First-principles data

crystal & case & method & remark & ²⁹Si isotropic hyperfine coupling constant [MHz] & ²⁹Si dipolar hyperfine coupling T (A∥ = a$_{iso}$ + 2T) [MHz] \\
\hline
beta-silicon carbide & Mo on the Si site, 3C polytype, charge 0, spin 1, about Td symmetry, nucleus: Si with 4 C at 1.87 to 1.89 Å, 3.12 Å from the atom with the most spin, mean of 12 alike & DD-PBE0 on HSE06 geometries & the isotropic part lacks core polarization & -24.8 & -1.46 \\
silicon (Si) & Se-O pair (Se$_{\mathrm{Si}}$–O$_{\mathrm{i}}$), charge +1, spin 1/2, about Cs symmetry, nucleus: Si with 4 Si at 2.35 to 2.36 Å, 3.7 Å from the atom with the most spin, mean of 2 alike & DD-PBE0 on HSE06 geometries & probably depends on the cell's size; the isotropic part lacks core polarization & -18.3 & -0.87 \\